{"formula": "PtSSe", "sg": "C2/m, No. 12", "xc": "rVV10", "formation energy from the elements [eV/atom]": -0.40}